First-principles data

Q: What does LAK give for S4SnZn3 (P4/mmm, #123) (remark: doubtful: it includes the strain energy of another functional's geometry)?
A: The formation energy is -0.5 eV per atom.

Task: estimate the MACE-MPA-0 (machine-learned potential) result for LaScB2O6 (R-3).
Answer: formation energy -3.2 eV per atom

Task: estimate the rev-vdW-DF2 result for NbReS4 (P-6m2, #187).
Answer: formation energy -0.8 eV per atom

Task: estimate the LDA result for AgPtSbSn (Pmn2_1, #31) (remark: doubtful: it includes the strain energy of another functional's geometry).
Answer: formation energy -0.1 eV per atom

Q: What does PBE give for N2NbTa (Ama2, #40)?
A: The formation energy is -1.2 eV per atom.

Q: What does TPSS give for Hf2O10Zr3 (R-3m, #166) (remark: doubtful: it includes the strain energy of another functional's geometry)?
A: The formation energy is -3.5 eV per atom.

Task: estimate the PBE result for AuO7RuV2 (C2, #5).
Answer: formation energy -1.6 eV per atom

Task: estimate the SevenNet-l3i5 (machine-learned potential) result for Ga2Pb2Te5 (Cm, #8).
Answer: formation energy -0.3 eV per atom